According to DFT-r2SCAN, nevskite (BiSe) [P-3m1] has a theoretical density of 7.65 g/cm3, an energy above the convex hull of competing phases of 6 meV/atom, a cohesive energy of 2.76 eV per atom and a density of states at the Fermi level of 0.06 per eV per atom. In the lab, it shows a density of 7.98 g/cm³. At the DFT-r2SCAN level, Ca2BiVO6 [No. 36] shows a theoretical density of 4.93 g/cm3 and a cohesive energy of 5.52 eV per atom. At the r2SCAN+rVV10 level, AgTmGe2Se4 [Cm] shows a theoretical density of 6.60 g/cm3 and an energy above the convex hull of competing phases of 46 meV/atom. According to DFT-r2SCAN, Mo2Ir2C [No. 166] has a theoretical density of 15.08 g/cm3, an energy above the convex hull of competing phases of 158 meV/atom, a cohesive energy of 6.75 eV per atom and a density of states at the Fermi level of 0.62 per eV per atom. At the DFT-r2SCAN level, Na4SiO4 [No. 2] shows a theoretical density of 2.69 g/cm3, an energy above the convex hull of competing phases of -71 meV/atom and a cohesive energy of 4.54 eV per atom. Measurements on it find a density of 2.5 g/cm³. According to DFT-r2SCAN, LuRhCd4 [No. 216] has a theoretical density of 10.17 g/cm3, a cohesive energy of 2.50 eV per atom and a density of states at the Fermi level of 0.039 per eV per atom. At the DFT-r2SCAN level, MgPd2Cd [No. 123] shows a theoretical density of 8.92 g/cm3, an energy above the convex hull of competing phases of 9 meV/atom, a cohesive energy of 3.34 eV per atom and a density of states at the Fermi level of 0.24 per eV per atom. At the DFT-r2SCAN level, UTeO6 [No. 148] shows a theoretical density of 6.60 g/cm3, an energy above the convex hull of competing phases of -14 meV/atom and a cohesive energy of 5.19 eV per atom. At the r2SCAN+D4 level, GaSe [P-6m2] shows a theoretical density of 5.01 g/cm3 and an energy above the convex hull of competing phases of -92 meV/atom. When GaSe (hexagonal, P63/mmc) is measured, the density is 5.03 g/cm³. According to r2SCAN+D4, Te2SeO7 [No. 62] has a theoretical density of 4.88 g/cm3 and an energy above the convex hull of competing phases of 55 meV/atom. Experiment gives Te2SeO7 (Pmn21) a density of 4.82 g/cm³ (directly measured density, not X-ray). At the DFT-r2SCAN level, LiHgAlF6 [No. 163] shows a theoretical density of 5.46 g/cm3, an energy above the convex hull of competing phases of 0 meV/atom and a cohesive energy of 4.18 eV per atom. According to r2SCAN+rVV10, LiGeBr3 [No. 161] has a theoretical density of 3.84 g/cm3 and a cohesive energy of 3.04 eV per atom.